Relaxed structures from a DFT study of N(CH3)2 adsorbed on Ni/Si-terminated NiSi(010) (axes b < a < c)

They can include metastable forms and reference structures, such as a clean host or a free molecule. Learned potentials proposed many of the starting structures, and made any amorphous part.

A slab (C2H6NNi40Si40), relaxed in rev-vdW-DF2 with the first 32 atoms held:
89
Lattice="11.2008 0 0 -5.6004 10.3126 0 0 0 22.5" pbc="T T F"
Ni 1.742 0.04 6
Ni 7.342 0.04 6
Si -0.473 0.931 6
Si 5.128 0.931 6
Ni 1.058 2.618 6
Ni 6.659 2.618 6
Si 3.273 3.509 6
Si 8.873 3.509 6
Ni 1.742 5.196 6
Ni 7.343 5.196 6
Si -0.473 6.087 6
Si 5.128 6.087 6
Ni 1.058 7.774 6
Ni 6.659 7.774 6
Si -2.328 8.666 6
Si 3.273 8.666 6
Si 2.328 1.647 7.682
Si 7.928 1.647 7.682
Ni -1.058 2.538 7.682
Ni 4.542 2.538 7.682
Si 0.473 4.225 7.682
Si 6.073 4.225 7.682
Ni -1.742 5.117 7.682
Ni 3.858 5.117 7.682
Si -3.273 6.803 7.682
Si 2.328 6.803 7.682
Ni -1.058 7.695 7.682
Ni 4.542 7.695 7.682
Si 0.473 9.382 7.682
Si 6.073 9.382 7.682
Ni -1.742 10.273 7.682
Ni 3.858 10.273 7.682
Ni 1.764 0.043 9.345
Si 3.258 3.502 9.343
Ni 7.354 5.203 9.349
Si -0.471 6.118 9.344
Si 5.163 6.101 9.321
Ni 6.675 7.802 9.345
Si 3.248 8.689 9.32
Ni 7.335 0.048 9.36
Si 5.14 0.915 9.358
Si -0.475 0.957 9.363
Ni 1.057 2.624 9.371
Ni 6.665 2.62 9.38
Si 8.872 3.498 9.365
Ni 1.732 5.204 9.374
Ni 1.04 7.794 9.366
Si -2.289 8.666 9.395
Ni 3.867 5.122 10.943
Ni 4.527 7.726 10.941
Si 2.372 1.611 11.025
Ni 4.562 2.519 11.014
Si 0.433 4.215 11.027
Si 6.02 4.236 11.003
Ni -1.744 5.148 10.982
Si -3.28 6.818 11.034
Si 2.366 6.837 11.001
Si 6.057 9.407 11.004
Ni 3.871 10.274 11.02
Si 7.931 1.62 11.059
Ni -1.112 2.561 11.116
Si 0.492 9.341 11.094
Ni -1.686 10.264 11.082
Ni -1.091 7.672 11.165
Ni 1.084 2.629 12.516
Ni 1.817 5.215 12.475
Ni 7.204 5.285 12.523
Ni 6.591 7.826 12.538
Ni 7.388 0.045 12.613
Ni 1.704 0.084 12.582
Ni 6.738 2.727 12.589
Si 3.226 3.465 12.639
Ni 1.093 7.732 12.613
Si -0.414 0.907 12.665
Si 5.291 0.962 12.679
Si 8.873 3.727 12.725
Si -0.344 5.924 12.714
Si 5.059 6.129 12.654
Si 3.235 8.582 12.694
Si -2.478 8.676 12.693
N -1.27 4.797 14.064
H -2.932 6.14 14.246
H 0.351 3.458 14.423
C -2.218 5.591 14.891
C -0.363 4.08 14.989
H -1.665 6.332 15.491
H 0.215 4.801 15.589
H 8.415 4.923 15.556
H -0.955 3.428 15.651

A slab (C2H6NNi40Si40), relaxed in rev-vdW-DF2 with the first 32 atoms held:
89
Lattice="11.2008 0 0 -5.6004 10.3126 0 0 0 22.5" pbc="T T F"
Ni 1.742 0.04 6
Ni 7.342 0.04 6
Si -0.473 0.931 6
Si 5.128 0.931 6
Ni 1.058 2.618 6
Ni 6.659 2.618 6
Si 3.273 3.509 6
Si 8.873 3.509 6
Ni 1.742 5.196 6
Ni 7.343 5.196 6
Si -0.473 6.087 6
Si 5.128 6.087 6
Ni 1.058 7.774 6
Ni 6.659 7.774 6
Si -2.328 8.666 6
Si 3.273 8.666 6
Si 2.328 1.647 7.682
Si 7.928 1.647 7.682
Ni -1.058 2.538 7.682
Ni 4.542 2.538 7.682
Si 0.473 4.225 7.682
Si 6.073 4.225 7.682
Ni -1.742 5.117 7.682
Ni 3.858 5.117 7.682
Si -3.273 6.803 7.682
Si 2.328 6.803 7.682
Ni -1.058 7.695 7.682
Ni 4.542 7.695 7.682
Si 0.473 9.382 7.682
Si 6.073 9.382 7.682
Ni -1.742 10.273 7.682
Ni 3.858 10.273 7.682
Ni 1.762 0.04 9.34
Si -0.456 0.942 9.341
Si 5.141 0.93 9.339
Ni 6.659 2.628 9.347
Si 3.248 3.512 9.338
Si 5.168 6.096 9.323
Si 3.256 8.688 9.329
Ni 7.338 0.051 9.355
Ni 1.049 2.634 9.356
Si 8.873 3.529 9.36
Ni 1.723 5.207 9.39
Ni 7.358 5.208 9.361
Si -0.5 6.107 9.383
Ni 1.039 7.783 9.364
Ni 6.68 7.79 9.358
Si -2.304 8.643 9.388
Si 2.336 1.633 11.024
Si 7.92 1.632 11.037
Ni -1.086 2.546 11.028
Ni 4.526 2.525 10.991
Si 6.045 4.212 11.018
Ni 3.892 5.124 10.959
Si 2.396 6.843 10.987
Ni 4.553 7.721 10.956
Si 0.446 9.361 11.044
Si 6.072 9.411 11.017
Ni -1.734 10.274 11.013
Ni 3.882 10.292 11.006
Si 0.433 4.221 11.055
Ni -1.724 5.133 11.103
Si -3.284 6.796 11.075
Ni -1.09 7.664 11.173
Ni 1.818 5.246 12.447
Ni 1.153 7.817 12.547
Ni 7.353 0.043 12.562
Ni 1.707 0.105 12.594
Ni 6.617 2.631 12.571
Ni 1.077 2.653 12.559
Si 3.218 3.486 12.629
Si 8.725 3.474 12.626
Ni 7.269 5.216 12.571
Si 5.149 6.088 12.639
Ni 6.606 7.842 12.566
Si -0.425 0.935 12.679
Si 5.198 0.879 12.668
Si -2.45 8.711 12.684
Si 3.285 8.653 12.677
Si -0.315 6.064 12.802
H -2.832 6.219 14.3
N -0.765 5.8 14.461
H 1.204 5.212 14.951
C -2.048 6.09 15.069
C 0.238 5.404 15.444
H -2.359 5.265 15.735
H -2.017 7.025 15.662
H -0.075 4.479 15.963
H 0.385 6.196 16.201

A slab (C2H6NNi40Si40), relaxed in rev-vdW-DF2 with the first 32 atoms held:
89
Lattice="11.2008 0 0 -5.6004 10.3126 0 0 0 22.5" pbc="T T F"
Ni 1.742 0.04 6
Ni 7.342 0.04 6
Si -0.473 0.931 6
Si 5.128 0.931 6
Ni 1.058 2.618 6
Ni 6.659 2.618 6
Si 3.273 3.509 6
Si 8.873 3.509 6
Ni 1.742 5.196 6
Ni 7.343 5.196 6
Si -0.473 6.087 6
Si 5.128 6.087 6
Ni 1.058 7.774 6
Ni 6.659 7.774 6
Si -2.328 8.666 6
Si 3.273 8.666 6
Si 2.328 1.647 7.682
Si 7.928 1.647 7.682
Ni -1.058 2.538 7.682
Ni 4.542 2.538 7.682
Si 0.473 4.225 7.682
Si 6.073 4.225 7.682
Ni -1.742 5.117 7.682
Ni 3.858 5.117 7.682
Si -3.273 6.803 7.682
Si 2.328 6.803 7.682
Ni -1.058 7.695 7.682
Ni 4.542 7.695 7.682
Si 0.473 9.382 7.682
Si 6.073 9.382 7.682
Ni -1.742 10.273 7.682
Ni 3.858 10.273 7.682
Si -0.449 0.952 9.324
Ni 6.638 2.62 9.34
Si 3.264 3.507 9.341
Si 8.854 3.522 9.335
Ni 1.748 5.204 9.344
Si 5.155 6.093 9.338
Si 3.234 8.671 9.324
Ni 1.765 0.044 9.366
Ni 7.32 0.05 9.365
Si 5.105 0.908 9.39
Ni 1.068 2.634 9.351
Ni 7.353 5.212 9.358
Si -0.467 6.112 9.358
Ni 1.047 7.79 9.357
Ni 6.682 7.792 9.394
Si -2.296 8.684 9.385
Ni 3.847 10.302 10.948
Si 2.346 1.627 11.049
Si 7.937 1.684 11.01
Ni 4.53 2.536 11.02
Ni -1.077 2.559 10.985
Si 0.482 4.216 11.027
Si 6.061 4.208 11.017
Ni -1.711 5.126 11.023
Ni 3.873 5.107 10.99
Si 2.349 6.793 11.024
Ni 4.509 7.699 10.962
Si 5.999 9.426 10.989
Si -3.228 6.806 11.063
Ni -1.074 7.705 11.101
Si 0.488 9.355 11.083
Ni -1.713 10.243 11.183
Ni 7.328 5.223 12.548
Ni 6.582 7.829 12.45
Ni 1.625 0.093 12.556
Ni 7.413 0.105 12.553
Si 5.279 0.98 12.643
Ni 1.038 2.632 12.56
Ni 6.705 2.69 12.59
Ni 1.783 5.205 12.57
Si -0.319 6.052 12.619
Si 5.187 6.064 12.614
Ni 1.138 7.793 12.601
Si 3.256 8.661 12.647
Si -0.504 0.935 12.673
Si 3.195 3.454 12.679
Si 8.839 3.505 12.679
Si -2.505 8.676 12.813
N -2.007 8.442 14.47
H 0.124 8.265 14.607
H -0.523 9.921 14.739
H -3.711 7.275 14.899
C -0.736 8.87 15.003
C -2.725 7.504 15.329
H -2.171 6.552 15.444
H -0.728 8.78 16.1
H -2.873 7.943 16.33
